At the r2SCAN+rVV10 level, PtLiRbBr₆ (space group P312) shows a quadrupole coupling size (Li) of 0.023 MHz, a highest NQR line (Li) of 0.011 MHz, a field gradient Vzz (Br) of 56.9 ×10²¹ V/m², a field gradient's asymmetry (Br) of 0.16, a quadrupole coupling size (Br) of 425 MHz and a highest NQR line (Br) of 213 MHz.
At the r2SCAN level, CuLaSeS (space group P2₁/c) shows a quadrupole coupling size (S) of 7.09 MHz and a highest NQR line (S) of 3.75 MHz.
According to r2SCAN, In₃Zn₂Sc₃ (space group P6̄2m) has a quadrupole coupling size (Zn) of 5.08 MHz, a highest NQR line (Zn) of 1.52 MHz, a field gradient Vzz (In) of -7.60 ×10²¹ V/m², a field gradient's asymmetry (In) of 0.19, a quadrupole coupling size (In) of 142 MHz and a highest NQR line (In) of 23.6 MHz.
According to r2SCAN+rVV10, BaCaAg2Bi2 (space group P-3m1) has a quadrupole coupling size (Ca) of 0.461 MHz, a highest NQR line (Ca) of 0.099 MHz, a field gradient Vzz (Ag) of 10.0 ×10²¹ V/m², a field gradient's asymmetry (Ag) of 0.00, a field gradient Vzz (Bi) of -23.5 ×10²¹ V/m² and a field gradient's asymmetry (Bi) of 0.00.
At the r2SCAN level, Ga₂CuSrSi (space group Imm2) shows a quadrupole coupling size (Cu) of 14.8 MHz, a highest NQR line (Cu) of 7.70 MHz, a field gradient Vzz (Si) of -1.95 ×10²¹ V/m² and a field gradient's asymmetry (Si) of 0.08.
According to r2SCAN, Pa₂NHSe₂ (space group Ibam) has a quadrupole coupling size (H) of 0.0053 MHz, a highest NQR line (H) of 0.0041 MHz, a field gradient Vzz (Se) of -1.84 ×10²¹ V/m² and a field gradient's asymmetry (Se) of 0.46.
According to r2SCAN+U, NaZr2TiF11 (space group C2/m) has a quadrupole coupling size (Zr) of 30.7 MHz, a highest NQR line (Zr) of 8.75 MHz, a field gradient Vzz (Ti) of -5.70 ×10²¹ V/m², a field gradient's asymmetry (Ti) of 0.06, a quadrupole coupling size (Ti) of 34.1 MHz and a highest NQR line (Ti) of 7.30 MHz.
According to r2SCAN+rVV10, C15H17ClO (space group P21) has a quadrupole coupling size (Cl) of 67.6 MHz and a highest NQR line (Cl) of 33.9 MHz.
At the r2SCAN level, Sr2MnPd3As4 (space group P-4m2) shows a quadrupole coupling size (Mn) of 11.0 MHz and a highest NQR line (Mn) of 3.29 MHz.
According to r2SCAN, norsethite barium magnesium carbonate (space group R3̄m) has a quadrupole coupling size (Mg) of 0.709 MHz, a highest NQR line (Mg) of 0.213 MHz, a field gradient Vzz (C) of 3.10 ×10²¹ V/m², a field gradient's asymmetry (C) of 0.00, a field gradient Vzz (O) of 12.2 ×10²¹ V/m² and a field gradient's asymmetry (O) of 1.
According to r2SCAN, Ca3MnNb3N8 (space group R-3m) has a quadrupole coupling size (Mn) of 15.8 MHz, a highest NQR line (Mn) of 4.73 MHz, a field gradient Vzz (Nb) of -3.87 ×10²¹ V/m², a field gradient's asymmetry (Nb) of 0.45, a quadrupole coupling size (Nb) of 29.9 MHz and a highest NQR line (Nb) of 4.90 MHz.
At the r2SCAN level, PdRh₂RuLa₆ (space group R3) shows a quadrupole coupling size (Pd) of 107 MHz and a highest NQR line (Pd) of 32.0 MHz.